Calculated properties

amorphous indium gallium zinc oxide with an atomic ratio of In:Ga:Zn = 2:1:3, O atom (bonded to 1 In, 1 Ga and 1 Zn; 2.83 Å from the defect) at interstitial H (charge +1; as a hydroxyl; nearest metals Ga at 2.4 Å, In at 2.6 Å, In at 2.7 Å, In at 2.8 Å and In at 3.1 Å) | HSE06 on r²SCAN geometries (remark: such values missed their lab check; a learned potential made the glass) | ¹⁷O quadrupole coupling C_Q (eQV_zz/h): 3.16 MHz
amorphous InGaZnO4 of low density (5.24 g/cm³), O atom (bonded to 2 In and 1 Zn; to 3 In and 1 Zn without the defect; 2.47 Å from the defect) at an O vacancy holding two H (charge +2; as one H on metal and a hydroxyl; the missing O was bonded to 2 In and 2 Zn; nearest metals In at 2.0 Å, In at 2.2 Å, Zn at 2.2 Å, Zn at 2.3 Å and Ga at 3.4 Å) | LAK on r²SCAN geometries (remark: such values missed their lab check; a learned potential made the glass) | ¹⁷O quadrupole coupling C_Q (eQV_zz/h): 2.39 MHz
amorphous indium gallium zinc oxide with an atomic ratio of In:Ga:Zn = 1:2:1, O atom (bonded to 3 Ga; 3.58 Å from the defect) at interstitial H (charge +1; as a hydroxyl; nearest metals Ga at 2.4 Å, Ga at 2.4 Å, Zn at 2.4 Å, Ga at 2.7 Å and Zn at 2.9 Å) | LAK on r²SCAN geometries (remark: such values missed their lab check; a learned potential made the glass) | ¹⁷O quadrupole coupling C_Q (eQV_zz/h): 5.41 MHz
amorphous In-Ga mixed oxide with a molar In-to-Ga ratio of 1:2, O atom (bonded to 3 Ga; 2.69 Å from the defect) at an O vacancy holding one H (charge +1; as H on metal; the missing O was bonded to 2 In and 1 Ga; nearest metals Ga at 1.9 Å, In at 2.2 Å, In at 2.4 Å, Ga at 3.0 Å and Ga at 3.4 Å) | LAK on r²SCAN geometries (remark: such values missed their lab check; a learned potential made the glass) | ¹⁷O quadrupole coupling C_Q (eQV_zz/h): 6.00 MHz
amorphous Ga2O3 (a-Ga2O3), O atom (bonded to 3 Ga; 3.87 Å from the defect) at interstitial H (charge +1; as a hydroxyl; nearest metals Ga at 2.4 Å, Ga at 2.5 Å, Ga at 2.7 Å, Ga at 3.1 Å and Ga at 3.3 Å) | LAK on r²SCAN geometries (remark: such values missed their lab check; a learned potential made the glass; includes a lasting rearrangement of the glass) | ¹⁷O quadrupole coupling C_Q (eQV_zz/h): 4.33 MHz
amorphous In-Zn mixed oxide with a molar In-to-Zn ratio of 1:3, O atom (bonded to 2 In and 2 Zn; 3.92 Å from the defect) at an O vacancy holding one H (charge -1; as H on metal; the missing O was bonded to 1 In and 3 Zn; nearest metals Zn at 1.5 Å, Zn at 2.0 Å, Zn at 2.1 Å, In at 2.1 Å and In at 3.5 Å) | HSE06 on r²SCAN geometries (remark: such values missed their lab check; a learned potential made the glass; it may ionize in a larger cell; metals trap two of the electrons, and in HSE06 such forms are almost never as stable as charge +1; the sign means little, as η is near 1) | ¹⁷O quadrupole coupling C_Q (eQV_zz/h): -2.76 MHz
amorphous indium gallium zinc oxide with an atomic ratio of In:Ga:Zn = 4:1:1, O atom (bonded to 3 In and 1 Ga; 2.54 Å from the defect) at an O vacancy holding one H (charge +1; as H on metal; the missing O was bonded to 2 In and 1 Ga; nearest metals In at 2.0 Å, In at 2.2 Å, Ga at 2.9 Å, In at 3.3 Å and In at 3.9 Å) | LAK on r²SCAN geometries (remark: such values missed their lab check; a learned potential made the glass; includes a lasting rearrangement of the glass) | ¹⁷O quadrupole coupling C_Q (eQV_zz/h): 2.07 MHz
amorphous indium gallium zinc oxide with an atomic ratio of In:Ga:Zn = 1:1:2, O atom (bonded to 2 In and 2 Zn; 3.90 Å from the defect) at interstitial H (charge -1; as H on metal; nearest metals Ga at 1.6 Å, Zn at 1.9 Å, Zn at 2.3 Å, In at 3.0 Å and Zn at 3.2 Å) | LAK on r²SCAN geometries (remark: such values missed their lab check; a learned potential made the glass; usually not the lowest form at this charge; includes a lasting rearrangement of the glass) | ¹⁷O quadrupole coupling C_Q (eQV_zz/h): 2.81 MHz
amorphous In-Zn mixed oxide with a molar In-to-Zn ratio of 5:1, O atom (bonded to 4 In; 3.40 Å from the defect) at an O vacancy holding one H (charge +1; as H on metal; the missing O was bonded to 3 In and 1 Zn; nearest metals In at 2.0 Å, Zn at 2.5 Å, In at 2.6 Å, In at 2.8 Å and In at 3.0 Å) | DFT (r2SCAN) (remark: such values missed their lab check; a learned potential made the glass) | ¹⁷O quadrupole coupling C_Q (eQV_zz/h): 3.47 MHz | quadrupole asymmetry parameter η: 0.60
amorphous In-Ga oxide (In:Ga = 1:1), O atom (bonded to 1 In and 3 Ga; to 3 Ga without the defect; 3.34 Å from the defect) at an O vacancy holding one H (charge -1; as H on metal; the missing O was bonded to 1 In and 2 Ga; nearest metals In at 1.5 Å, Ga at 1.7 Å, Ga at 2.7 Å, Ga at 3.5 Å and In at 3.7 Å) | LAK on r²SCAN geometries (remark: such values missed their lab check; a learned potential made the glass; metals trap two of the electrons, and in HSE06 such forms are almost never as stable as charge +1) | ¹⁷O quadrupole coupling C_Q (eQV_zz/h): 2.05 MHz
amorphous indium gallium zinc oxide with an atomic ratio of In:Ga:Zn = 2:1:2, O atom (bonded to 1 Ga and 3 Zn at 1.91 to 2.05 Å), quenched sample no. 2, free of defects | LAK on r²SCAN geometries (remark: such values missed their lab check; a learned potential made the glass) | ¹⁷O quadrupole coupling C_Q (eQV_zz/h): -1.32 MHz
amorphous indium gallium zinc oxide with an atomic ratio of In:Ga:Zn = 5:1:3, O atom (bonded to 3 In; 3.34 Å from the defect) at an O vacancy (charge 0; the missing O was bonded to 4 In; nearest metals In at 1.7 Å, In at 1.9 Å, In at 2.1 Å, In at 2.6 Å and Zn at 3.2 Å) | LAK on r²SCAN geometries (remark: such values missed their lab check; a learned potential made the glass; it may ionize in a larger cell) | ¹⁷O quadrupole coupling C_Q (eQV_zz/h): 3.76 MHz
amorphous indium gallium zinc oxide with an atomic ratio of In:Ga:Zn = 2:2:1, O atom (bonded to 2 In and 1 Ga at 1.81 to 2.13 Å) (the higher in coupling of 2 such), quenched sample no. 3, free of defects | HSE06 on r²SCAN geometries (remark: such values missed their lab check; a learned potential made the glass) | ¹⁷O quadrupole coupling C_Q (eQV_zz/h): 5.96 MHz
amorphous In2O3 (a-In2O3), O atom (bonded to 4 In; 2.53 Å from the defect) at an O vacancy holding one H (charge -1; as H on metal; the missing O was bonded to 3 In; nearest metals In at 1.4 Å, In at 1.9 Å, In at 2.3 Å, In at 3.1 Å and In at 3.8 Å) | LAK on r²SCAN geometries (remark: such values missed their lab check; a learned potential made the glass; metals trap two of the electrons, and in HSE06 such forms are almost never as stable as charge +1) | ¹⁷O quadrupole coupling C_Q (eQV_zz/h): -0.81 MHz
amorphous indium gallium zinc oxide with an atomic ratio of In:Ga:Zn = 1:3:2, O atom (bonded to 2 Ga and 1 Zn; 3.54 Å from the defect) at interstitial H (charge -1; as a hydroxyl; nearest metals Ga at 2.4 Å, Zn at 2.6 Å, In at 3.0 Å, Ga at 3.1 Å and Zn at 3.3 Å) | DFT (r2SCAN) (remark: such values missed their lab check; a learned potential made the glass; metals trap two of the electrons, and in HSE06 such forms are almost never as stable as charge +1; includes a lasting rearrangement of the glass) | ¹⁷O quadrupole coupling C_Q (eQV_zz/h): -3.79 MHz | quadrupole asymmetry parameter η: 0.81
amorphous indium gallium zinc oxide with an atomic ratio of In:Ga:Zn = 3:1:2, O atom (bonded to 2 In, 1 Ga and 1 Zn at 1.88 to 2.27 Å), quenched sample no. 4, free of defects | r²SCAN with semicore states (remark: such values missed their lab check; a learned potential made the glass; the sign means little, as η is near 1) | ¹⁷O quadrupole coupling C_Q (eQV_zz/h): -2.24 MHz
amorphous indium gallium zinc oxide with an atomic ratio of In:Ga:Zn = 1:3:6, O atom (bonded to 2 Ga and 2 Zn at 1.85 to 2.16 Å), quenched sample no. 4, free of defects | HSE06 on r²SCAN geometries (remark: such values missed their lab check; a learned potential made the glass; the sign means little, as η is near 1) | ¹⁷O quadrupole coupling C_Q (eQV_zz/h): -3.75 MHz
amorphous indium gallium zinc oxide with an atomic ratio of In:Ga:Zn = 10:1:1, O atom (bonded to 4 In at 2.13 to 2.38 Å), quenched sample no. 2, free of defects | HSE06 on r²SCAN geometries (remark: such values missed their lab check; a learned potential made the glass) | ¹⁷O quadrupole coupling C_Q (eQV_zz/h): -2.76 MHz
amorphous In-Zn mixed oxide with a molar In-to-Zn ratio of 1:1, O atom (bonded to 4 In; 3.91 Å from the defect) at an O vacancy holding one H (charge -1; as H on metal; the missing O was bonded to 3 In and 1 Zn; nearest metals In at 1.7 Å, In at 2.3 Å, In at 2.5 Å, In at 2.5 Å and Zn at 3.5 Å) | HSE06 on r²SCAN geometries (remark: such values missed their lab check; a learned potential made the glass; it may ionize in a larger cell; metals trap two of the electrons, and in HSE06 such forms are almost never as stable as charge +1) | ¹⁷O quadrupole coupling C_Q (eQV_zz/h): -2.41 MHz
amorphous In-Ga-Zn oxide (In:Ga:Zn = 2:1:1), O atom (bonded to 2 In and 2 Zn; to 1 In and 3 Zn without the defect; 3.58 Å from the defect) at interstitial H (charge -1; as a hydroxyl; nearest metals Ga at 2.4 Å, In at 2.7 Å, In at 2.9 Å, Zn at 2.9 Å and In at 3.1 Å) | HSE06 on r²SCAN geometries (remark: such values missed their lab check; a learned potential made the glass; the structure isn't a minimum in HSE06; it may ionize in a larger cell; metals trap two of the electrons, and in HSE06 such forms are almost never as stable as charge +1; includes a lasting rearrangement of the glass) | ¹⁷O quadrupole coupling C_Q (eQV_zz/h): 4.11 MHz
amorphous indium gallium zinc oxide with an atomic ratio of In:Ga:Zn = 4:2:3, O atom (bonded to 1 Ga and 3 Zn; 2.63 Å from the defect) at an O vacancy (charge 0; the missing O was bonded to 2 In and 2 Zn; nearest metals In at 1.7 Å, In at 2.2 Å, Zn at 2.2 Å, Zn at 2.6 Å and In at 3.4 Å) | LAK on r²SCAN geometries (remark: such values missed their lab check; a learned potential made the glass) | ¹⁷O quadrupole coupling C_Q (eQV_zz/h): 1.57 MHz